At the GGA-PBE level, tetragonal KHF2 (-0.75% uniaxial strain along [100]) shows a strain energy E_s of 0.167 meV/atom and a σ_uniaxial (tensile > 0) of -0.263 GPa.
According to GGA-PBE, MgCd2HgSe4 (space group No. 25) (-3% uniaxial strain along [010]) has a strain energy E_s of 3.729 meV/atom and a σ_uniaxial (tensile > 0) of -1.310 GPa.
According to PET-OMAD-S (machine-learned potential), body-centered cubic Rb (+3% uniaxial strain along [001], other dimensions held) has a strain energy E_s of 2.193 meV/atom and a σ_uniaxial (tensile > 0) of 0.340 GPa.
At the PET-OMat-S (machine-learned potential) level, BaCaLuAsO6 (space group No. 131) (+2% biaxial strain in the (001) plane, other dimensions held) shows a strain energy E_s of 11.00 meV/atom and an average of the two in-plane principal stresses (tension taken as positive) of 6.374 GPa.
According to SevenNet-l3i5+D3(BJ) (machine-learned potential), BaSrTe2O6 (space group No. 6) (+3% biaxial strain in the (001) plane) has a strain energy E_s of 9.811 meV/atom and an average of the two in-plane principal stresses (tension taken as positive) of 2.732 GPa.
At the rev-vdW-DF2 level, SnGeSeTe (space group No. 31) (+0.75% uniaxial strain along [100]) shows a strain energy E_s of 0.205 meV/atom and a σ_uniaxial (tensile > 0) of 0.347 GPa.
According to GGA-PBE, In4AlGa3P6As2 (space group No. 6) (-2.4% biaxial strain in the (001) plane, other dimensions held) has a strain energy E_s of 14.40 meV/atom and an average of the two in-plane principal stresses (tension taken as positive) of -4.089 GPa.
According to GGA-PBE, ordered AlSb0.25As0.75 (space group No. 215) (+0.75% biaxial strain in the (001) plane) has a strain energy E_s of 0.826 meV/atom and an average of the two in-plane principal stresses (tension taken as positive) of 0.717 GPa.
According to PET-OMat-S+D3(BJ) (machine-learned potential), ScInAlGaO6 (space group No. 146) (-0.75% biaxial strain in the (0001) plane) has a strain energy E_s of 1.524 meV/atom and an average of the two in-plane principal stresses (tension taken as positive) of -3.058 GPa.
At the MACE-MPA-0 (machine-learned potential) level, palmierite-type Sr3V2O8 (-1.2% uniaxial strain along [0001]) shows a strain energy E_s of 0.961 meV/atom and a σ_uniaxial (tensile > 0) of -1.751 GPa.
According to MACE-MPA-0 (machine-learned potential), InAl3N4 (space group P3m1) (-1.5% biaxial strain in the (0001) plane, other dimensions held) has a strain energy E_s of 7.140 meV/atom and an average of the two in-plane principal stresses (tension taken as positive) of -6.574 GPa.
According to GGA-PBE, Zn3P2O8 (space group No. 15) (-1.2% uniaxial strain along [001]) has a strain energy E_s of 0.347 meV/atom and a σ_uniaxial (tensile > 0) of -0.437 GPa.